Calculated properties

compound & space group & case & theory & remark & result \\
\hline
baddeleyite (zirconium dioxide) & - & Mo at the Zr position (Mo$_{Zr}$), net spin 1 μB at charge +1 and 2 μB at charge 0 & HISS & the host also self-traps holes; such values missed their lab check & free-to-bound emission linewidth at 0 K (hole capture in charge state 0) 0.56 eV \\
diamond cubic silicon & Fd$\bar{3}$m, no. 227 & Ga-vacancy complex (V$_{Si}$–Ga$_{Si}$), net spin 1 μB at charge 0 and 2 μB at charge -1 & HSE06 & the spin is unsure; such values missed their lab check & PL band width W(0 K) for electron capture by the 0 state 0.13 eV; free-to-bound emission linewidth at 0 K (hole capture in charge state -1) 0.09 eV \\
4H-SiC & P63mc & Os on Si's site, on the quasi-cubic site of Si, net spin 2 μB at charge +2 and 1 μB at charge +1 & r2SCAN & such values missed their lab check & PL band width W(0 K) for electron capture by the +2 state 0.34 eV \\
hexagonal gallium(III) nitride & - & W interstitial (W$_{i}$), net spin 1 μB at charge +3 and 2 μB at charge +2, in a metastable form at charge +2 & HISS & such values missed their lab check & PL band width W(0 K) for electron capture by the +3 state 0.33 eV; free-to-bound emission linewidth at 0 K (hole capture in charge state +2) 0.37 eV \\
diamond (carbon) & - & substitutional F dopant (F$_{C}$), net spin 2 μB at charge -1 and 1 μB at charge -2 & HISS & such values missed their lab check & free-to-bound emission linewidth at 0 K (hole capture in charge state -2) 0.18 eV \\
low quartz (silicon dioxide) & - & Sc at the Si position (Sc$_{Si}$), net spin 1 μB at charge 0 and 0 μB at charge -1 & HISS & such values missed their lab check & PL band width W(0 K) for electron capture by the 0 state 0.72 eV \\
diamond-cubic Ge & Fd-3m & Cu on Ge's site, net spin 1 μB at charge -2 and 0 μB at charge -3 & DD-r2SCAN & such values missed their lab check & free-to-bound emission linewidth at 0 K (hole capture in charge state -3) 0.05 eV \\
bixbyite indium(III) oxide & - & Cr at the In position (Cr$_{In}$), on the In site with 6 O neighbours at a mean 2.19 Å, net spin 1 μB at charge +2 and 2 μB at charge +1 & HISS & such values missed their lab check & PL band width W(0 K) for electron capture by the +2 state 0.57 eV \\
hexagonal lanthana & P$\bar{3}$m1, no. 164 & H interstitial (H$_{i}$), net spin 1 μB at charge 0 and 0 μB at charge -1, in a metastable form at charge 0 & HISS & one charge is never the lowest (negative U); the host also self-traps holes; such values missed their lab check & free-to-bound emission linewidth at 0 K (hole capture in charge state -1) 0.49 eV \\
monoclinic HfO2 & P21/c & Pd on Hf's site, net spin 0 μB at charge 0 and 1 μB at charge -1 & r2SCAN & such values missed their lab check & PL band width W(0 K) for electron capture by the 0 state 0.56 eV \\
beta-Si3N4 & P63/m & Ga on Si's site, net spin 1 μB at charge 0 and 0 μB at charge -1 & HISS & such values missed their lab check & PL band width W(0 K) for electron capture by the 0 state 0.66 eV \\
β-gallium(III) oxide & C2/m, no. 12 & C at the O position (C$_{O}$), on the O site with 3 Ga neighbours at a mean 1.91 Å, net spin 0 μB at charge +2 and 1 μB at charge +1, in a metastable form at charge +1 & DD-r2SCAN & one charge is never the lowest (negative U); the host also self-traps holes; such values missed their lab check & free-to-bound emission linewidth at 0 K (hole capture in charge state +1) 0.59 eV \\
CuAu-I ordered InGaAs2 & P-4m2 & Pt on Ga's site, net spin 1 μB at charge 0 and 0 μB at charge -1 & HISS & such values missed their lab check & PL band width W(0 K) for electron capture by the 0 state 0.10 eV; free-to-bound emission linewidth at 0 K (hole capture in charge state -1) 0.11 eV \\
HZO & Pc, no. 7 & vacancy on the O sublattice (V$_{O}$), on the O site with 2 Hf + 1 Zr neighbours at a mean 2.11 Å, net spin 0 μB at charge +2 and 1 μB at charge +1 & DD-r2SCAN & such values missed their lab check & PL band width W(0 K) for electron capture by the +2 state 0.50 eV \\
disilicon dinitride oxide & Cmc2$_{1}$, no. 36 & vacancy on the O sublattice (V$_{O}$), net spin 1 μB at charge -1 and 0 μB at charge -2 & HISS & a lower electronic state was found; such values missed their lab check & free-to-bound emission linewidth at 0 K (hole capture in charge state -2) 0.78 eV \\
hafnon (hafnium orthosilicate) & - & vacancy on the O sublattice (V$_{O}$), net spin 0 μB at charge 0 and 1 μB at charge -1 & DD-r2SCAN & one charge is never the lowest (negative U); such values missed their lab check & free-to-bound emission linewidth at 0 K (hole capture in charge state -1) 0.54 eV \\
IGZO & P2/m, no. 10 & antisite Zn on the In sublattice (Zn$_{In}$), with its cations ordered, on the In site with 6 O neighbours at a mean 2.19 Å, net spin 1 μB at charge 0 and 0 μB at charge -1, in a metastable form at charge -1 & DD-r2SCAN & such values missed their lab check & PL band width W(0 K) for electron capture by the 0 state 0.50 eV \\
α-Al2O3 & R-3c & S on O's site, net spin 1 μB at charge +3 and 0 μB at charge +2, in a metastable form at charge +3 & DD-r2SCAN & one charge is never the lowest (negative U); such values missed their lab check & PL band width W(0 K) for electron capture by the +3 state 0.85 eV \\